Calculated properties

According to r²SCAN, Hf$_5$O$_2$N$_5$ (No. 12) has a formation energy of -2.32 eV/atom.